Calculated properties

Ge-site-doped SiGe (F-43m) with 3.7×10²⁰ Cd atoms per cm³ (1.56% of that sublattice), atomically ordered alloy, neutral dopants on a regular lattice, r2SCAN cell of the dopant-free crystal, SOC off by TASK on r2SCAN geometries (remark: not checked against measurements; its carriers are neither clearly free nor bound) -> conduction valley offset ΔEL from the band edge (undoped host) 0.541 eV, conduction valley shift (EL − Ec)_doped − (EL − Ec)_undoped -0.010 eV
Te-site-doped ZnTe (F-43m) with 2.8×10²⁰ Br atoms per cm³ (1.56% of that sublattice), periodically arranged neutral impurities, cell dimensions from r2SCAN+rVV10 for the undoped crystal, no spin-orbit interaction by TASK on r2SCAN geometries (remark: not checked against measurements) -> conduction valley offset ΔEL from the band edge (undoped host) 0.262 eV, conduction valley shift (EL − Ec)_doped − (EL − Ec)_undoped 0.132 eV
Ga-site-doped GaP (F-43m) with 7.7×10²⁰ B atoms per cm³ (3.12% of that sublattice), periodic dopants in the neutral charge state, lattice vectors of the r2SCAN-relaxed undoped host, spin-orbit effects omitted by LAK on r2SCAN geometries (remark: not checked against measurements) -> conduction valley offset ΔEL from the band edge (undoped host) 0.230 eV, conduction valley shift (EL − Ec)_doped − (EL − Ec)_undoped -0.027 eV, Γ-valley offset from the conduction band edge in the undoped material 0.665 eV, change in Γ-valley energy upon doping, measured from the conduction band edge 0.012 eV